Formula; System; Theory; Remark; Result
a-InGaZnO4 obtained at a quenching rate of 270 K ps⁻¹; Zn atom (bonded to 4 O at 1.89 to 2.09 Å), defect-free, melt-quenched sample 1; HSE06 on r²SCAN geometries; "such values missed their lab check; a learned potential made the glass"; ⁶⁷Zn quadrupole coupling C_Q (eQV_zz/h) -27.6 MHz
amorphous multicomponent oxide with In, Ga and Zn cations in a mole ratio of 1:1:2; "Zn atom (with a share of the trapped electrons; neighbours O at 1.95, 2.03 and 2.03 Å; nearest metal Zn at 2.40 Å; 1.72 Å from the defect) at an O vacancy (charge 0; the missing O was bonded to 1 In, 1 Ga and 2 Zn; nearest metals Zn at 1.6 Å, Zn at 1.7 Å, In at 2.1 Å, Ga at 2.9 Å and Ga at 3.7 Å)"; DFT-r2SCAN; "such values missed their lab check; a learned potential made the glass; includes a lasting rearrangement of the glass"; "⁶⁷Zn quadrupole coupling C_Q (eQV_zz/h) -8.9 MHz; quadrupolar asymmetry parameter ηQ 0.74"